{"formula": "MgPt₂Ga₂", "sg": "Pmmn", "xc": "DFT-r2SCAN", "formation energy [eV per atom]": -0.73}